Simulation summary

r2SCAN predicts that HgBe2Se3 (#20) has an electronic part of the relative permittivity at the r²SCAN level of 7.04.
r2SCAN gives NaMoO3F (#11) an electronic part of the relative permittivity at the r²SCAN level of 3.21.
r2SCAN predicts that Ba2TiPoO6 (#225) has an electronic part of the relative permittivity at the r²SCAN level of 5.97.
r2SCAN gives ordered Hg0.5Cd0.5S (#122) an electronic part of the relative permittivity at the r²SCAN level of 7.30.
r2SCAN gives AgCuCdSiSe4 (#82) an electronic part of the relative permittivity at the r²SCAN level of 7.80.
r2SCAN gives GeSi8C9 (#156) an electronic part of the relative permittivity at the r²SCAN level of 6.71.
r2SCAN gives Al13AsP10S3 (#143) an electronic part of the relative permittivity at the r²SCAN level of 6.87.
r2SCAN predicts that PbAl2O4 (Ama2) has an electronic part of the relative permittivity at the r²SCAN level of 3.55.